[r2SCAN+rVV10] bare (10-10) surface of wurtzite ZnO, etch step COF2(g) → COF (on 1 O and 1 Zn) + F (on 2 Zn) (COF2 breaking its C-F bond), lateral cell size: 1.34 nm² (remark: the saddle covers only a later part of the step): calculated gap of the thin slab with its surface states (at the transition state) = 1.27 eV
[a collision-limit estimate on r2SCAN-D4//PBE0-D3(BJ)] gas-phase reaction AlH3(OH2) → AlH3 + H2O (remark: not checked against measurements): log10 of an upper bound on the high-pressure rate constant in s⁻¹ (200 °C) = 7.0, log10 of an upper bound on the high-pressure rate constant in s⁻¹ (300 °C) = 8.5, log10 of an upper bound on the high-pressure rate constant in s⁻¹ (400 °C) = 9.6